Calculated properties

- amorphous InGaZnO₄ quenched at 270 K/ps, O atom (bonded to 3 Ga and 1 Zn; to 3 Ga without the defect; 3.78 Å from the defect) at interstitial H (charge -1; as a hydroxyl; nearest metals Zn at 2.1 Å, Ga at 2.3 Å, Ga at 2.5 Å, In at 2.9 Å and In at 3.2 Å): r²SCAN (remark: such values missed their lab check; a learned potential made the glass; metals trap two of the electrons, and in HSE06 such forms are almost never as stable as charge +1; includes a lasting rearrangement of the glass) ¹⁷O C_Q -3.24 MHz, asymmetry parameter η of the electric field gradient tensor 0.77
- amorphous In-Ga-Zn oxide (In:Ga:Zn = 1:1:2), O atom (bonded to 1 Ga and 2 Zn; to 2 Ga and 1 Zn without the defect; 3.24 Å from the defect) at an O vacancy (charge +2; the missing O was bonded to 1 In, 1 Ga and 2 Zn; nearest metals Zn at 2.4 Å, In at 2.5 Å, Zn at 2.7 Å, Zn at 2.9 Å and Ga at 3.0 Å): LAK on r²SCAN geometries (remark: such values missed their lab check; a learned potential made the glass; includes a lasting rearrangement of the glass) ¹⁷O C_Q 4.69 MHz
- non-crystalline In–Ga–Zn oxide with [In]:[Ga]:[Zn] = 4:1:1, O atom (bonded to 4 In; to 3 In and 1 Zn without the defect; 2.55 Å from the defect) at interstitial H (charge -1; as H on metal; nearest metals Zn at 1.7 Å, In at 2.1 Å, Ga at 2.2 Å, In at 3.2 Å and In at 3.7 Å): HSE06 on r²SCAN geometries (remark: such values missed their lab check; a learned potential made the glass; usually not the lowest form at this charge; includes a lasting rearrangement of the glass) ¹⁷O C_Q 3.14 MHz
- non-crystalline In–Ga–Zn oxide with [In]:[Ga]:[Zn] = 2:2:1, O atom (bonded to 2 In, 1 Ga and 1 Zn at 1.93 to 2.15 Å), defect-free, quenched sample 3: r²SCAN (remark: such values missed their lab check; a learned potential made the glass) ¹⁷O C_Q 2.71 MHz, asymmetry parameter η of the electric field gradient tensor 0.46